tetragonal HgCdBe2Te4 (#82) by r2SCAN => magnetic moment 0.00 μB/atom
InGaSeS2 (P-3m1) by r²SCAN+rVV10 => density 4.62 g/cm³, energy above competing phases 18 meV/atom, cohesive energy 3.64 eV/atom
OsTeS (P213) by r²SCAN+rVV10 => volume 18.4 Å³/atom
hexagonal cesium graphite (#180) by r²SCAN+rVV10 => volume 13.9 Å³/atom
monoclinic CaBeI4 (#14) by r²SCAN+rVV10 => bulk modulus 15 GPa
monoclinic CuZn3Zr4N8(0 1 0) surface (#8) by r2SCAN => surface energy 1.53 J/m2
triclinic CsLa3In2Se6 (#2) by r2SCAN => density 4.83 g/cm³, energy above competing phases 58 meV/atom, cohesive energy 4.44 eV/atom
hexagonal AlIrO3 (#194) by r2SCAN => magnetic moment 0.00 μB/atom
triclinic NaLi6Pb8Cl24 (#2) by HSEsol => volume 25.7 Å³/atom
triclinic GdHg16Be3PSe19(0 1 -1) surface (#1) by r2SCAN (remark: perhaps lowered by a distortion) => surface energy 0.27 J/m2
cubic zinc thioaluminate (#227) by r²SCAN+U, scaled to measurement => energy of Mn²⁺'s emission from r2SCAN+U 2.16 eV
orthorhombic Fe2GeO5 (#62) by PBEsol => shear modulus 47 GPa, Young's modulus 125 GPa
monoclinic lithium stannate (#12) by r2SCAN => density 5.03 g/cm³, energy above competing phases -45 meV/atom, cohesive energy 4.55 eV/atom [measured: Li2SnO3 (β, C2/c): density = 4.98 g/cm³ (single crystal, X-ray density, X-ray diffraction)]
hexagonal Ni3Ga2Ge (#191) by r2SCAN => formation energy -0.32 eV/atom
monoclinic Ba5Ge2N6 (#12) by HSE06 with spin-orbit coupling => excess of the least direct gap over the band gap by HSE06 with spin-orbit coupling 0.06 eV, narrowing of HSE06's band gap by spin-orbit coupling 0.01 eV
monoclinic Fe4CoP4 (#8) by r2SCAN => largest atomic moment 2.50 μB, magnetisation 0.00 T, size of the spin polarisation at Fermi level 0.00 %, lead of parallel spins over the best other order -30 meV per magnetic atom